Computed values

Q: What does DFT-PBEsol give for a substitutional tin impurity at the arsenic site (Sn_As) in ordered In₀.₅Ga₀.₅As₀.₅Sb₀.₅ [R3m] (at a (0001) biaxial strain of +1.5% (ordered structure's axes), site fraction 1/7)?
A: The average DOS within approximately ±0.4 eV of the Fermi level is 0.158 states/eV per atom.

Task: estimate the DFT-r2SCAN result for a neutral P vacancy (next to 3 Os and 6 Ti) in TiOsP [P31m] (27-atom cell).
Answer: average DOS within approximately ±0.4 eV of the Fermi level 0.436 states/eV per atom